Computed values

| compound | space group | method | V/N [Å3/atom] |
|---|---|---|---|
| tin iridium oxide (SnIr₂O₆) | Pnnm | r2SCAN+rVV10 | 11 |
| Ti2RuO6 | Pbcn | r2SCAN | 10 |